Computed values

WZ aluminum arsenide, +2% uniaxial strain along [0001] by rVV10 => effective mass of electrons 0.09 m₀ [experiment: unstrained AlAs (F-43m): electron mass 0.71 m_e (low temperature)]
SnCd3SeTe3 (space group R3m, rhombohedral) by BLYP => calculated E_gap 0.40 eV
Hf2WAl2Ga (space group C2/m) by PET-MAD-S 1.6 (machine-learned potential) => cell volume per atom 17.0 A^3/atom
Zr2Si3Ge (space group Amm2, orthorhombic) by r2SCAN => cell volume per atom 17.1 A^3/atom
Sr2Hg2InGa5 (space group C2, monoclinic) by PBEsol => D(E) averaged from about 0.2 eV below to about 0.2 eV above EF 0.315 states/eV per atom
Ge3Cl2Br4 (space group P-3m1, trigonal), +1.2% biaxial strain in the (0001) plane by rev-vdW-DF2 => effective mass of electrons 0.44 m₀
NbMoCr3C2 (space group Cm, monoclinic) by PET-MAD-S 1.6 (machine-learned potential) => cell volume per atom 10.8 A^3/atom
WTeO6 (space group R-3, rhombohedral) by PBEsol => median of the optical transition energies 4.750 eV